compound  method  remark  result
+0%-strained GaN heterostructure with four AlN and then two GaN monolayers, a top layer of TiN and indium in plane 2 of the channel  Ours   (LDA)  planes in order from the GaN  2DEG density 0.000 10¹²/cm²; mean barrier height ⟨Φ_B⟩ 1.95 eV; minimum nitride-plane buckling 0.56 Å
TiC/AlN (14 ML)/GaN at −2% strain with In in channel layer 2  Ours   (PBE)  planes in order from the GaN  2DEG density 18.3 10¹²/cm²; mean barrier height ⟨Φ_B⟩ 2.37 eV; minimum nitride-plane buckling 0.61 Å; depth of the channel electron gas 3.80 Å; intersubband energy separation ΔE 1.00 eV
HfN on nitride planes Al·Al·Al·Al·Al·Al·Al·Al·Al·Al·Al·Al·Al·Al on GaN at −2% strain, In in channel plane 5  Ours   (PBE)  planes in order from the GaN  2DEG density 38.8 10¹²/cm²; mean barrier height ⟨Φ_B⟩ 1.36 eV; minimum nitride-plane buckling 0.60 Å; depth of the channel electron gas 9.97 Å; intersubband energy separation ΔE 0.870 eV
Hf on nitride planes Al·Al·Al·Al·Al·Al·Al·Al·Al·Al·Al·Al on GaN at +0% strain, In in channel plane 4  Ours   (LDA)  planes in order from the GaN  2DEG density 51.1 10¹²/cm²; mean barrier height ⟨Φ_B⟩ 1.19 eV; minimum nitride-plane buckling 0.53 Å; depth of the channel electron gas 7.10 Å; intersubband energy separation ΔE 0.963 eV
MoN on nitride planes Al·Al·Al·Al·Al·Ga on GaN at −2% strain, In in channel plane 2  Ours   (PBE)  planes in order from the GaN  2DEG density 16.9 10¹²/cm²; minimum nitride-plane buckling 0.61 Å; depth of the channel electron gas 3.84 Å; intersubband energy separation ΔE 0.997 eV
eight-monolayer aluminum nitride barrier between NbC and −2.4%-strained GaN with indium in channel plane 3  Ours   (PBE)  planes in order from the GaN  2DEG density 11.7 10¹²/cm²; minimum nitride-plane buckling 0.62 Å; depth of the channel electron gas 6.03 Å; intersubband energy separation ΔE 1.14 eV
Zr on nitride planes Al·Al·Al·Al·Al·Al·Al·Al·Al·Ga on GaN at +0.5% strain, In in channel plane 4  Ours   (LDA)  planes in order from the GaN  2DEG density 40.2 10¹²/cm²; mean barrier height ⟨Φ_B⟩ 1.46 eV; minimum nitride-plane buckling 0.53 Å; depth of the channel electron gas 7.18 Å; intersubband energy separation ΔE 0.965 eV
NbN on nitride planes Al·Al·Al·Al·Al·Al·Al·Al on GaN at −1.5% strain, In in channel plane 3  Ours   (LDA)  planes in order from the GaN  2DEG density 21.7 10¹²/cm²; minimum nitride-plane buckling 0.57 Å; depth of the channel electron gas 5.56 Å; intersubband energy separation ΔE 1.12 eV